## Ag4Sn2Se5 (R-3m), (10-11) surface, 3.6 Å film
r²SCAN results
mean distance to the nearest neighbour: 2.560 Å
distance between the film's outermost nuclei: 2.054 Å
shortest distance between two atoms: 2.475 Å

## monoclinic VTiO₄(001) surface (C2/m), film 12.3 angstroms in thickness
HSE06 results
mean distance to the nearest neighbour: 1.794 Å
distance between the film's outermost nuclei: 12.40 Å
shortest distance between two atoms: 1.552 Å

## Ga₂Y₄N, (001)-oriented film, about 15 Å thick, orientation given in the ordered crystal's axes, with dysprosium in place of the outermost yttrium
PBEsol results
mean distance to the nearest neighbour: 2.537 Å
height between the outermost atoms: 12.14 Å
distance from a replaced site to the nearest atom of the rest of the film: 2.398 Å

## fluorite PaO₂(110) surface, film 9.5 angstroms in thickness
r²SCAN results
mean distance to the nearest neighbour: 2.280 Å
distance between the film's outermost nuclei: 7.609 Å
shortest distance between two atoms: 2.211 Å

## ZnSe (Pmmn), (010) surface, 12.3 Å film
HSE06 results
mean distance to the nearest neighbour: 2.441 Å
distance between the film's outermost nuclei: 10.36 Å
shortest distance between two atoms: 2.403 Å

## ScMnSi (P4/nmm), (100) surface, 7.5 Å film
PBEsol results
mean distance to the nearest neighbour: 2.478 Å
distance between the film's outermost nuclei: 5.525 Å
shortest distance between two atoms: 2.364 Å

## Ti3In (I4/mmm), (100) surface, 8.0 Å film
r²SCAN results
mean distance to the nearest neighbour: 2.796 Å
distance between the film's outermost nuclei: 6.471 Å
shortest distance between two atoms: 2.754 Å

## monoclinic ordered In₀.₆Al₀.₄P(100) surface (C2), film 18.1 angstroms in thickness
r²SCAN results
mean distance to the nearest neighbour: 2.421 Å
distance between the film's outermost nuclei: 17.26 Å
shortest distance between two atoms: 2.282 Å

## tetragonal In₄BaGe₂(001) surface (P4₂/mnm), film 8.9 angstroms in thickness
r²SCAN results
mean distance to the nearest neighbour: 2.947 Å
distance between the film's outermost nuclei: 7.056 Å
shortest distance between two atoms: 2.820 Å

## Sn₂Sr₅, (001)-oriented film, approximately 8 Å thick, with Pb on the outermost Sn sites
PBEsol results
mean distance to the nearest neighbour: 3.318 Å
height between the outermost atoms: 6.982 Å
distance from a replaced site to the nearest atom of the rest of the film: 3.248 Å

## orthorhombic HgCdSSe(100) surface (Pmn2₁), film 4.2 angstroms in thickness
HSE06 results
mean distance to the nearest neighbour: 2.489 Å
distance between the film's outermost nuclei: 2.663 Å
shortest distance between two atoms: 2.449 Å

## Au7Zn2Ga2 (Imm2), (010) surface, 12.4 Å film
r²SCAN results
mean distance to the nearest neighbour: 2.638 Å
distance between the film's outermost nuclei: 10.91 Å
shortest distance between two atoms: 2.608 Å